ZrTi3S8 (P2/m) by r2SCAN+D3(BJ) → calculated band gap 0.3 eV
AgInAl5 (P4/mmm), on the lattice of AgInGa5 by HISS+SOC → calculated band gap 0.0 eV
HfIr5Al4 (P4/mmm), +2.25% uniaxial strain along [001] by DFT-LDA → calculated band gap 0.0 eV
AgCuNi (Imma), pressure: 4.5 GPa by HISS → calculated band gap 0.0 eV
NaAgBaMnV2O8 (P3m1) by rMS-RPBEl → calculated band gap 1.6 eV
SrN$_{6}$ (Fddd) by rSCAN → calculated band gap 4.1 eV
ordered Hg$_{0.4}$Cd$_{0.6}$Se$_{0.8}$Te$_{0.2}$ (Imm2), +2% biaxial strain parallel to (100) by HSE12 → calculated band gap 0.8 eV
Cr2S3Se (P3m1), -0.5% biaxial strain in the (0001) plane by HSE06+D3(BJ) → calculated band gap 0.7 eV
BaF2 (P4/nmm) by DD-r2SCANH+SOC → calculated band gap 11.3 eV [observed: BaF2 (Fm-3m): band gap 10.5 eV]
Ca4SnTe5 (I4/mmm), at 6 GPa by TASK → calculated band gap 0.9 eV
AgCo$_{7}$Ta$_{4}$ (R$\bar{3}$m), uniaxial [1$\bar{1}$00] strain of -1% by HSE06 hybrid DFT → calculated band gap 0.0 eV
kesterite Cu$_{2}$CdGeSe$_{4}$, using the MgCu$_{2}$GeSe$_{4}$ cell parameters by SCAN (remark: doubtful: the gap is so narrow that the bands may be crossed or inverted) → calculated band gap 0.1 eV [observed: unstrained Cu2CdGeSe4 (α, stannite type, I-42m): band gap 1.2 eV]
cubic Laves phase PbAu$_{2}$, -1% biaxial strain parallel to (001) by mBJ → calculated band gap 0.0 eV [observed: unstrained PbAu2 (Fd-3m): band gap 0 eV (a metal, no gap)]
Nb6MoPd (Cmmm) by HSE06 hybrid DFT → calculated band gap 0.0 eV
Ge$_{3}$Si$_{4}$C$_{3}$ (R3m), uniaxial [11$\bar{2}$0] strain of +1.5% by GFN1-xTB (tight binding) → calculated band gap 0.0 eV
SrCaMg4Al4N8 (P1), +2.25% biaxial strain in the (001) plane by r2SCANh → calculated band gap 3.5 eV
CO$_{2}$ (Pbcn) by HSE06+D3 → calculated band gap 8.3 eV
C$_{14}$H$_{14}$N$_{4}$O$_{4}$ (P$\bar{1}$), pressure: 1 GPa by HSE06+D3 → calculated band gap 3.1 eV
Na$_{6}$BaSb (R$\bar{3}$m) by LAK → calculated band gap 0.0 eV
BeCaSrP$_{2}$ (Cmc2$_{1}$) by HSE06 hybrid DFT → calculated band gap 1.4 eV
Ta$_{2}$ZrSe$_{4}$Te$_{2}$ (P3m1), using the ZrPt$_{2}$Se$_{4}$Te$_{2}$ cell parameters by rev-vdW-DF2 → calculated band gap 0.0 eV
C$_{4}$H$_{6}$O$_{2}$ (Fdd2), pressure: 2 GPa by rVV10 → calculated band gap 4.5 eV
PtLa$_{2}$O$_{4}$ (I4/mmm) by HSE06 hybrid DFT (remark: doubtful) → calculated band gap 0.9 eV
Ba4Hf3S10 (I4/mmm) by DFT-LDA → calculated band gap 0.4 eV